Computed values

[rMS-RPBEl] GaIrCaSrO6 (Cm, no. 8) (remark: doubtful: it includes the strain energy of another functional's geometry): Sr2IrGaO6–Ca2IrGaO6 mixing energy (C2/m endmembers as reference) = 6.536 meV atom⁻¹